DFT results

Cs4Ac3YTe8 (space group C2/m) by MACE-MPA-0 (machine-learned potential) -> transverse sound velocity v_t of the polycrystalline aggregate 1.607 km s⁻¹, Debye characteristic temperature from elastic data 149.3 K
HfZrTi2Ni4Si4 (space group Cm) by SevenNet-l3i5 (machine-learned potential) (remark: doubtful: it relaxed to a cell whose proportions differ from the given one's by over 8%) -> transverse sound velocity v_t of the polycrystalline aggregate 2.487 km s⁻¹, Debye characteristic temperature from elastic data 342.6 K
Ca-Ni-Pd-Ga compound CaNi3PdGa6 (space group Amm2) by r2SCAN meta-GGA -> transverse sound velocity v_t of the polycrystalline aggregate 2.550 km s⁻¹, Debye characteristic temperature from elastic data 343.1 K
Li-Mn-Pt-Sn compound Li3MnPt4Sn4 (space group P-43m) by SevenNet-l3i5 (machine-learned potential) (remark: not the ground state) -> transverse sound velocity v_t of the polycrystalline aggregate 1.334 km s⁻¹, Debye characteristic temperature from elastic data 165.9 K
Nb-Co-Rh compound Nb6CoRh (space group Pm-3) by MACE-MPA-0 (machine-learned potential) -> transverse sound velocity v_t of the polycrystalline aggregate 3.005 km s⁻¹, Debye characteristic temperature from elastic data 391.4 K
Cd2Hg4Se5S (space group P1) by Stillinger-Weber (force field) -> transverse sound velocity v_t of the polycrystalline aggregate 1.789 km s⁻¹, Debye characteristic temperature from elastic data 197.4 K
Fe5Ir4 (space group I4/mmm) by r2SCAN meta-GGA (remark: not the ground state) -> transverse sound velocity v_t of the polycrystalline aggregate 2.493 km s⁻¹, Debye characteristic temperature from elastic data 351.6 K
Nb-Mn-Al compound Nb2Mn3Al (space group P63/mmc) by r2SCAN meta-GGA -> transverse sound velocity v_t of the polycrystalline aggregate 3.173 km s⁻¹, Debye characteristic temperature from elastic data 430.8 K